hexagonal Hf (hafnium metal) [P63/mmc, #194], mode I cleavage on (11-20), cut between atomic planes 1.60 Å apart by r2SCAN (remark: r2SCAN probably overstates the clean faces' magnetism) -> normal traction Tn at rigid opening δ = 0.15 Å 9.10 GPa, normal traction Tn at rigid opening δ = 0.3 Å 15.1 GPa, normal traction Tn at rigid opening δ = 0.45 Å 18.1 GPa, normal traction Tn at rigid opening δ = 0.6 Å 19.6 GPa, normal traction Tn at rigid opening δ = 0.8 Å 20.5 GPa, normal traction Tn at rigid opening δ = 1.05 Å 19.8 GPa